crystal	symmetry	system	functional	remark	result
ordered Sr₀.₂₅Ca₁.₇₅Ni	P1, #1	-	PET-OMat-S (machine-learned potential)	-	G_VRH 12.77 GPa; Young's modulus E in the Hill approximation 32.16 GPa; highest zone-center phonon frequency of the computed cell 212.4 cm-1; mixing enthalpy with respect to C2/m Ca₂Ni and C2/m Sr₂Ni 3.733 meV/atom; Hill-averaged Poisson ratio 0.259; longitudinal wave velocity of the polycrystalline aggregate 3.720 km s⁻¹
Hf₂VPtN	P4/mmm, #123	neutral vacant Pt site, 30-atom cell	PBEsol+DMFT	-	long-time d-shell moment in the paramagnet (maximum over sites) 0.988 Bohr magnetons; instantaneous d-shell moment (maximum over sites) 2.032 Bohr magnetons
ordered CoSi₁.₅Ge₀.₅	Pn3̄m, #224	-	DFT (PBEsol)	-	ΔHf -0.46 eV atom⁻¹
Pd₂Cu₇	P3̄1m, #162	(112̄0)-oriented surface, 6.8 Å film	BEEF-vdW	-	electronic DOS in a window of about ±0.2 eV centered on the Fermi energy 0.392 states/eV per atom
SrH₄N₂	I4₁/amd, #141	(001)-oriented surface, 5.5 Å film	HSE06 hybrid DFT	-	E_vac − E_VBM 4.71 eV
Mg₂Cd₂HgTe₅	Imm2, #44	-	PET-MAD-S 1.6 (machine-learned potential)	-	G_VRH 11.48 GPa; Young's modulus E in the Hill approximation 31.24 GPa; Hill-averaged Poisson ratio 0.360; longitudinal wave velocity of the polycrystalline aggregate 3.141 km s⁻¹; shear sound speed (polycrystalline) 1.467 km s⁻¹; elastic-constant Debye temperature TD 150.9 K
Mg2FeCo3	R-3m	-	PBEsol+DMFT	-	long-time d-shell moment in the paramagnet (maximum over sites) 2.025 Bohr magnetons; instantaneous d-shell moment (maximum over sites) 2.420 Bohr magnetons
SrLaCoH6	F-43m	neutral La interstitial, 36-atom cell	r2SCAN+SOC	doubtful	total spin moment ms of the cell 10.79 Bohr magnetons
Pt₅AgZn₄	P4/mmm, #123	neutral Ag-on-Pt antisite defect (site 3 of 3), 40-atom cell, from the pure elements	PET-OMat-S (machine-learned potential)	-	ΔEf 0.30 eV
Cu₃In	P6₃/mmc, #194	-	TPSS	-	electronic DOS in a window of about ±0.4 eV centered on the Fermi energy 0.308 states/eV per atom
SrSnHf₂O₆	R3, #146	neutral vacant O site (next to 2 Hf), 30-atom cell	DFT (PBEsol)	doubtful	calculated widest band gap in the vicinity of the Fermi level 1.281 eV
VCr₂Mn	I4/mmm, #139	(100)-oriented surface, 4.0 Å film	PET-OMat-S (machine-learned potential)	-	E_surf 2.92 J m-2